DFT results

TaCr2C2N (No. 38)
functional: rMS-RPBEl
cell volume per atom: 9.2 Å³/atom